Simulation summary

Fm-3m Au(111) on P63/mmc TlInS2(0001) by r2SCAN+rVV10 => shortest distance across 2.86 Å, interface dipole 1.41 eV
HfSiS(001)/LiC(011) junction by r2SCAN+rVV10 => shortest distance across 2.51 Å, interface dipole 0.544 eV
Y$_2$Ti$_2$O$_7$(110)/InAs(110) junction by r2SCAN+rVV10 => shortest distance across 2.20 Å
VNi$_3$(001)/AlAs(100) junction by r2SCAN+rVV10 => shortest distance across 2.37 Å, interface dipole -1.16 eV
RuAl(110)/K$_2$S(110) junction by r2SCAN+rVV10 => shortest distance across 2.50 Å, interface dipole 3.17 eV
MoC(10$\bar{1}$0)/SnF$_3$(100) junction by r2SCAN+rVV10 => shortest distance across 2.38 Å, interface dipole -0.366 eV
Cmmm Ta5B6(010) on C2/m Sc2Si2O7(010) by r2SCAN+rVV10 => shortest distance across 2.10 Å
Au(100)/Mg$_3$P$_2$(110) junction, fit 2 by r2SCAN+rVV10 => shortest distance across 2.38 Å, interface dipole 0.826 eV
NiSb$_2$(110)/SbI$_3$(01$\bar{1}$2) junction by r2SCAN+rVV10 => shortest distance across 2.55 Å, interface dipole -0.226 eV
AlP(111)B/YCuS$_2$(001) junction, fit 2 by r2SCAN+rVV10 => shortest distance across 2.26 Å
Pnma Pt3Ge2(001) on P63/mmc SrCuAs(0001) by r2SCAN+rVV10 => shortest distance across 2.50 Å, interface dipole 2.67 eV
P4/nmm TaMoN(001) on Cm B4C(010) by r2SCAN+rVV10 => shortest distance across 1.53 Å, interface dipole -2.13 eV
P-3m1 TiSe2(0001) on Fm-3m NaCl(100) by r2SCAN+rVV10 => shortest distance across 3.38 Å, interface dipole 0.119 eV
TaB$_2$(0001)/SrAl$_4$O$_7$(100) junction by r2SCAN+rVV10 => shortest distance across 2.12 Å, interface dipole 3.33 eV
Nb$_2$C(100)/ScBO$_3$(10$\bar{1}$4) junction by r2SCAN+rVV10 => shortest distance across 2.06 Å, interface dipole 0.0163 eV
ZrSiS(001)/TlF$_3$(010) junction by r2SCAN+rVV10 => shortest distance across 2.09 Å, interface dipole -2.28 eV
P4/mmm CoPt(100) on R-3m MgAl2Se4(0001) by r2SCAN+rVV10 => shortest distance across 2.49 Å, interface dipole 0.834 eV
P63/mmc WB2(0001) on I-42m Cu2CdSnTe4(001) by r2SCAN+rVV10 => shortest distance across 2.61 Å, interface dipole 0.601 eV
P63/mcm Zr5Al3C(10-10) on F-43m GaP(100) by r2SCAN+rVV10 => shortest distance across 2.40 Å, interface dipole 0.489 eV
TiN(100)/CdZnTe$_2$(001) [zincblende (100)] junction, fit 3 by r2SCAN+rVV10 => shortest distance across 2.08 Å, interface dipole -1.25 eV
NbSi$_2$(10$\bar{1}$0)/CuGaSe$_2$(110) junction by r2SCAN+rVV10 => shortest distance across 2.38 Å, interface dipole -0.983 eV
Fm-3m Ag(111) on P-3m1 MgCl2(0001) by r2SCAN+rVV10 => shortest distance across 3.23 Å, interface dipole 0.716 eV
Cu(111)/Zr$_3$N$_4$(100) junction by r2SCAN+rVV10 => shortest distance across 1.93 Å, interface dipole 1.29 eV
P6/mmm TaB2(10-11) on R-3m GeSb2Te4(0001) by r2SCAN+rVV10 => shortest distance across 2.40 Å, interface dipole 0.112 eV